- Al1 Os1 (space group Pm-3m), Ar bound to the Al vacancy: PBEsol on rescaled r2SCAN geometries (remark: not checked against measurements; the small cell strains the interstitial, raising its energy; the lone vacancy reconstructs, with one Os atom moved from its own site to a site of Al) log10 of the vacancy-to-host-atom ratio at which half of the argon is trapped at 100 °C -83.7, log10 of the vacancy-to-host-atom ratio at which half of the argon is trapped at 400 °C -46.2, log10 of the vacancy-to-host-atom ratio at which half of the argon is trapped at 800 °C -28.8